Au1 Cu1 Pd4 (P4/mmm, #123)
functional: hybrid DFT (HSE06)
calculated Eg: 0.00 eV

Cs1 Rh1 Se2(11-20) slab (R3m, #160), 7.8 Å film
functional: DFT (LDA)
E_vac − E_VBM: 3.14 eV

Ba2CuO2F2 (I4/mmm), neutral Cu vacancy, 35-atom cell, from the pure elements
functional: SevenNet-l3i5 (machine-learned potential)
ΔEf: 0.93 eV

SrSn2Te3 (Pmc21), (110) surface, 8.0 Å film
functional: DFT (r2SCAN)
calculated Eg^dir: 1.196 eV